DFT results

crystal; space group; case; method; remark; result
triclinic AlBiV₂O₈; P-1; -; DFT-PBEsol; doubtful; directional harmonic mean hole mass ⟨1/mh*⟩⁻¹ 1.386 m_e
post-perovskite CaSnO₃; -; -; mBEEF; doubtful; directional harmonic mean hole mass ⟨1/mh*⟩⁻¹ 1.474 m_e
tetragonal Mg₂GeSiAs₄; I-4; -; DFT-HSE06; -; directional harmonic mean hole mass ⟨1/mh*⟩⁻¹ 0.247 m_e
orthorhombic Ba₂HfZrF₁₂; C222; -; vdW-DF-cx; doubtful: it relaxed to a cell whose proportions differ from the given one's by over 8%; "directional harmonic mean hole mass ⟨1/mh*⟩⁻¹ 3.663 m_e; enthalpy of mixing ΔH_mix from the Cmme end members BaZrF₆ and BaHfF₆ 0.093 meV/atom"
rhombohedral Rb₂InBiI₆; R3; -; DFT-r2SCAN; -; directional harmonic mean hole mass ⟨1/mh*⟩⁻¹ 0.158 m_e
orthorhombic LiSb₃O₄Cl₂; Amm2; -; DFT-r2SCAN; -; directional harmonic mean hole mass ⟨1/mh*⟩⁻¹ 0.900 m_e
triclinic Sr₂Ga₂TaNbO₁₀; P-1; -; DFT-r2SCAN; -; "directional harmonic mean hole mass ⟨1/mh*⟩⁻¹ 2.612 m_e; median optical transition energy 8.515 eV; enthalpy of mixing ΔH_mix from the C2/c end members SrGaTaO₅ and SrGaNbO₅ 0.114 meV/atom"
monoclinic HfW₂O₈; C2/m; -; rev-vdW-DF2; doubtful; directional harmonic mean hole mass ⟨1/mh*⟩⁻¹ 3.545 m_e
Co3RhAs4P4; P1; -; WC; doubtful; directional harmonic mean hole mass ⟨1/mh*⟩⁻¹ 0.662 m_e
tetragonal Cu₂CrS₄; I-42m; -; r2SCAN+rVV10; -; directional harmonic mean hole mass ⟨1/mh*⟩⁻¹ 0.730 m_e
tetragonal BeMg₃S₄; I-42m; -; SG4; -; directional harmonic mean hole mass ⟨1/mh*⟩⁻¹ 0.624 m_e
tetragonal Zr₂Pd₂InBi; I-42d; -; DFT-r2SCAN; -; directional harmonic mean hole mass ⟨1/mh*⟩⁻¹ 0.565 m_e
monoclinic Ge₂BiSb₃Te₈; Cm; -; DFT (LDA); doubtful: the gap is so narrow that the bands may be inverted; directional harmonic mean hole mass ⟨1/mh*⟩⁻¹ 0.212 m_e
orthorhombic Ru₄Si₃Ge₃; C222; -; DFT-r2SCAN; -; "directional harmonic mean hole mass ⟨1/mh*⟩⁻¹ 0.296 m_e; enthalpy of mixing ΔH_mix from the P-4c2 end members Ru₂Ge₃ and Ru₂Si₃ 23.94 meV/atom"
monoclinic Cu₂HfSe₂S; P2₁/m; -; MS2; -; directional harmonic mean hole mass ⟨1/mh*⟩⁻¹ 0.407 m_e
trigonal MgBeZnTe₃; P3m1; -; r2SCAN+D3(BJ); -; directional harmonic mean hole mass ⟨1/mh*⟩⁻¹ 0.313 m_e
monoclinic In₆GaB₃P₄As₆; C2; -; DFT-r2SCAN; doubtful: the gap is so narrow that the bands may be inverted; directional harmonic mean hole mass ⟨1/mh*⟩⁻¹ 0.127 m_e
MgZn3Ga2P2N8; P1; -; DFT-HSE06; -; "directional harmonic mean hole mass ⟨1/mh*⟩⁻¹ 1.046 m_e; G_VRH 105.4 GPa; aggregate Young's modulus Y (VRH) 267.1 GPa; enthalpy of mixing ΔH_mix from the Pmn21 end members Mg₂GaPN₄ and Zn₂GaPN₄ -2.213 meV/atom; Poisson's ratio (Voigt–Reuss–Hill average) 0.267; polycrystalline longitudinal elastic wave velocity vl 8.006 km/s"
monoclinic MgCd₃S₃Se; Cm; -; MS1; -; directional harmonic mean hole mass ⟨1/mh*⟩⁻¹ 0.420 m_e
trigonal Mg₂SeI₂; P-3m1; -; optB86b-vdW; -; directional harmonic mean hole mass ⟨1/mh*⟩⁻¹ 0.515 m_e
trigonal SrZn₂F₆; P-31m; -; DFT-HSE06; doubtful; directional harmonic mean hole mass ⟨1/mh*⟩⁻¹ 4.576 m_e
MgZnHg2SeTe3; Pmm2; -; HSEsol; -; directional harmonic mean hole mass ⟨1/mh*⟩⁻¹ 0.179 m_e
MgBe3Ge4P8; C2; -; mBJ; -; "directional harmonic mean hole mass ⟨1/mh*⟩⁻¹ 0.390 m_e; median optical transition energy 5.232 eV"
monoclinic Hf₅SSe₉; Cm; -; OFR2; -; directional harmonic mean hole mass ⟨1/mh*⟩⁻¹ 0.582 m_e
CsRbAg2S6; C2; -; DFT-r2SCAN; -; "directional harmonic mean hole mass ⟨1/mh*⟩⁻¹ 2.080 m_e; enthalpy of mixing ΔH_mix from the C2/c end members CsAgS₃ and RbAgS₃ 2.849 meV/atom"
triclinic KRbAl₂As₂O; P-1; -; DFT-PBEsol; doubtful; directional harmonic mean hole mass ⟨1/mh*⟩⁻¹ 0.429 m_e
orthorhombic In₃TaO₄; Imm2; -; MS1; doubtful; directional harmonic mean hole mass ⟨1/mh*⟩⁻¹ 1.187 m_e
monoclinic Mg₃ZnCd₂Se₃Te₃; Cm; -; DFT-PBEsol; -; "directional harmonic mean hole mass ⟨1/mh*⟩⁻¹ 0.245 m_e; G_VRH 15.36 GPa; aggregate Young's modulus Y (VRH) 41.33 GPa; highest zone-center phonon frequency of the computed cell 260.6 cm^-1; enthalpy of mixing ΔH_mix from the R3m end members MgCdSeTe and MgZnSeTe -1.537 meV/atom; Poisson's ratio (Voigt–Reuss–Hill average) 0.346"
Mg2CdZn5O8; Pm; -; mBJ; -; directional harmonic mean hole mass ⟨1/mh*⟩⁻¹ 1.225 m_e
rhombohedral HfPt₂S₆; R-3; isolated sheet, 1L; rVV10; -; directional harmonic mean hole mass ⟨1/mh*⟩⁻¹ 2.478 m_e
rhombohedral MgPtO₃; R3c; -; BEEF-vdW; -; directional harmonic mean hole mass ⟨1/mh*⟩⁻¹ 1.769 m_e
triclinic NaLiMnI₃Br; P1; -; DFT-r2SCAN; -; "directional harmonic mean hole mass ⟨1/mh*⟩⁻¹ 1.377 m_e; G_VRH 2.28 GPa; aggregate Young's modulus Y (VRH) 6.20 GPa; largest local magnetic moment (spin contribution) 4.484 Bohr magnetons; enthalpy of mixing ΔH_mix from the I-4 end members NaLiMnI₄ and NaLiMnBr₄ 1.070 meV/atom; Poisson's ratio (Voigt–Reuss–Hill average) 0.362"